Calculated properties

We ran MACE-MPA-0 (machine-learned potential) on MoOs₂Al (Fm3̄m, #225) (on the lattice of MoFe2Al) (remark: without LO-TO splitting) and found that its maximum zone-center phonon frequency (no LO-TO splitting) is 388 1/cm.
When ordered In₀.₂₅Ga₀.₇₅As₀.₅Sb₀.₅ (Pm, #6) is calculated with DFT-PBE, the mean atomic volume is 28.5 Å3/atom.
We ran DFT-PBE on ordered CuInSe₁.₅S₀.₅ (C2, #5) (+0.8% uniaxial strain along [010]) (remark: doubtful) and found that its uniaxial stress (tension positive) is 0.401 GPa.
We ran DFT (r2SCAN) on a two-dimensional crystal of HfSn₃Se₆S₂ (+0.75% biaxial strain in its plane) and found that its E_strain is 1.139 meV/atom and its mean in-plane stress (σ_xx + σ_yy)/2 (negative in compression) is 0.621 N/m.
When ordered Ta₀.₅Nb₀.₅N (P6̄m2, #187) is calculated with DFT-PBE, the density of states N(E) averaged over approximately E_F ± 0.2 eV is 0.068 states/eV per atom, the polycrystalline shear modulus in the Voigt-Reuss-Hill approximation is 229.2 GPa, the Young's modulus (Voigt–Reuss–Hill average) is 557.2 GPa, the second-order elastic constant C11 is 604.9 GPa, the second-order elastic constant C12 is 199.8 GPa and the second-order elastic constant C13 is 138.1 GPa.
Experimentally, AlN (P63mc) has a = 3.11, c = 4.98 Å (2H) and a density of 3.25 g/cm³ (wurtzite, 300 K). We ran DFT-PBEsol on w-AlN and found that its lattice constant a is 3.114 Å, its lattice parameter c is 4.984 Å, its mass per unit volume is 3.253 g/cm^3 and its mean distance to the closest neighbouring atom is 1.892 Å.
We ran DFT (LDA) on ordered Hg₀.₅Zn₀.₅S (P3m1, #156) (+2% biaxial strain in the (11-20) plane) and found that its mean atomic volume is 22.0 Å3/atom.
When θ-Fe₃C (+2% uniaxial strain along [001], other dimensions held) is calculated with RPBE, the density of states N(E) averaged over approximately E_F ± 0.4 eV is 0.821 states/eV per atom, the spin polarization near E_F is -29.78 % and the largest on-site spin moment is 2.052 Bohr magnetons.
When cubic spinel CoFe₂O₄ is calculated with DFT (r2SCAN), the largest on-site spin moment is 4.090 Bohr magnetons.
When RuBi₂ (Pnnm, #58) (on the lattice of RuSb2) is calculated with PET-MAD-S 1.6 (machine-learned potential), the B_0 is 178 GPa.
When NbWO₄ (Cmmm, #65) (at 6 GPa) is calculated with DFT-PBE, the longest W bond length in the first coordination shell is 2.038 Å and the ΔV/V is -2.202 %.
We ran SevenNet-0 (machine-learned potential) on Cu₃Sc₂AlO₆ (C2/m, #12) and found that its B_0 is 139 GPa.